Computed values

Calculations on the homogeneous gas-phase silylation step ScCl₃ + Si₂Cl₆ → Sc(SiCl₃)Cl₂ + SiCl₄ with transition-state theory with Eckart tunneling on r2SCAN-D4//ωB97X-D3(BJ) (remark: not checked against measurements) yield a log10 of the bimolecular rate constant in cm³/(molecule·s) at 100 °C (high-pressure limit) of -26.0, a log10 of the bimolecular rate constant in cm³/(molecule·s) at 200 °C (high-pressure limit) of -23.8, a log10 of the bimolecular rate constant in cm³/(molecule·s) at 300 °C (high-pressure limit) of -22.3 and a log10 of the bimolecular rate constant in cm³/(molecule·s) at 400 °C (high-pressure limit) of -21.2.

With PBEsol + non-self-consistent spin-orbit coupling on rescaled r2SCAN geometries, we obtain for a free-standing 1.3 nm thick (0001) film of TaN [P6̄m2] (9 atomic layers thick, Ta-terminated top and bottom, top side covered with 6.7 ordered O adatoms per nm², current in the [112̄0] direction at 300 K) (remark: not checked against measurements; a slightly lower magnetic state may exist) a ballistic conductance per width G/W at -0.2 eV relative to the Fermi level of 8.84 G₀/nm, a ballistic conductance per width G/W at -0.1 eV relative to the Fermi level of 8.09 G₀/nm, a ballistic conductance per width G/W at +0.1 eV relative to the Fermi level of 6.40 G₀/nm and a ballistic conductance per width G/W at +0.2 eV relative to the Fermi level of 5.25 G₀/nm.

Calculations on an O atom (of a hydroxyl; neighbours Zn at 1.99 Å (which has 4 O), In at 2.15 Å (6 O); H at 0.986 Å; 0.99 Å from the defect) at interstitial H (charge +1; as a hydroxyl; nearest metals Zn at 2.3 Å, Zn at 2.5 Å, In at 2.7 Å, Ga at 2.9 Å and Ga at 3.0 Å) in amorphous mixed oxide of indium, gallium and zinc in the atomic proportions 2:2:1 (spectral broadening 1 eV, measured ZnO peak used as the energy calibration standard) with LAK with a full core hole on r2SCAN geometries (remark: such values missed their lab check; a learned potential made the glass; includes a lasting rearrangement of the glass) yield a X-ray absorption onset E_onset at the O K edge (0.25 Mb criterion) of 533.36 eV, an O K-edge XAS centroid (528–548 eV) of 539.40 eV, an O K-edge XAS peak position (1st of 2 peaks) of 536.8 eV and an E_peak (O K-edge XAS, 2nd of 2 peaks) of 539.2 eV.

Calculations on the loss of one Br atom from adsorbed Hf(NH₃)Br to the Hf/N-terminated HfN(100) surface, leaving Hf(NH₃)* and Br* with rev-vdW-DF2 (remark: this method puts whole depositions too far uphill) yield a reaction energy with each species adsorbed separately of 0.61 eV.

Calculations on CH3CHOH adsorbed on Rh(111) precovered with 3.0 PF3 per nm² (1.01 nm² cell) with optB88-vdW//rev-vdW-DF2 (remark: the same calculation in rev-vdW-DF2 missed its lab check on clean surfaces) yield an energy of formation from CH₄(g), H₂O(g) and H₂(g) of 1.03 eV and a coverage-induced change in adsorption energy from the clean surface (positive if weaker) of -0.22 eV.

Calculations on an O atom (neighbours Ga at 1.90 Å (which has 4 O), Zn at 2.04 Å (4 O), Ga at 2.08 Å (5 O), Zn at 2.09 Å (3 O); 2.98 Å from the defect) at an O vacancy holding one H (charge 0; as H on metal; the missing O was bonded to 4 Zn; nearest metals Zn at 1.5 Å, Zn at 1.6 Å, Zn at 1.8 Å, Zn at 2.4 Å and Zn at 3.5 Å) in amorphous gallium-zinc oxide (1:2 Ga:Zn) with r2SCAN (remark: not checked against measurements; a learned potential made the glass; this form is never the stable one in HSE06) yield a ¹⁷O isotropic hyperfine coupling constant of -52.5 MHz, a ¹⁷O hyperfine tensor eigenvalue closest to zero of -43.5 MHz, an intermediate-magnitude principal value of the ¹⁷O hyperfine tensor of -43.5 MHz and a largest-magnitude principal component of the oxygen-17 hyperfine interaction of -70.6 MHz.

Calculations on an N vacancy decorated with 2 H atoms in the interfacial region of Al₂O₃ on GaN(0001) (N-face GaN(0001̄)/Al₂O₃, interface no. 2, 0.9 Å on the GaN side) with HSE06 (remark: one site in one model; shallow levels aren't counted; the passivant doesn't stay bonded at the defect; includes a wider rearrangement of the stack; the defect moves or rebonds away from this site) yield a lowest-energy charge state with the Fermi level at the GaN valence band edge of 5 e and a lowest-energy charge state with the Fermi level at the GaN CBM of 1 e.

Calculations on C on O's site next to Nb on Zr's site in monoclinic ZrO2 [P21/c] (charge -2, spin 1/2, on the O site with 4 Zr at a mean 2.21 Å, about C1 symmetry, nucleus: Zr with 6 O at 2.08 to 2.30 Å and 1 C at 2.15 Å, 3.3 Å from the atom with the most spin) with DD-PBE0 on HSE06 geometries (remark: hardly checked against measurements for such a metal; the isotropic part is numerically unsure by about 3 MHz; the isotropic part lacks core polarization) yield a ⁹¹Zr Fermi contact term A_iso of 5.25 MHz.